Simulation summary

We ran DFT (LDA) on the (001) surface of layered perovskite Sr2RuO4 in I4/mmm (19.0 Å film) and found that its mean density of states in a window of roughly ±0.2 eV centred on E$_F$ is 0.469 states/eV per atom. We ran DFT (r2SCAN) on substitutional Ir on the Nb site (5-fold site) in γ-Nb$_4$N$_3$ in I4/mmm, No. 139 (sublattice concentration 1/20) and found that its substitution energy is 3.37 eV. We ran EAM (force field) on a (11$\bar{2}$0) slab of delta-Al$_3$Ni$_2$ (6.0 Å slab) and found that its specific surface energy is 1.60 J/m2. We ran DFT (PBEsol) on a (10$\bar{1}$0) slab of Zr$_3$In in P6$_3$/mmc, No. 194 (10.8 Å slab) and found that its specific surface energy is 1.83 J/m2.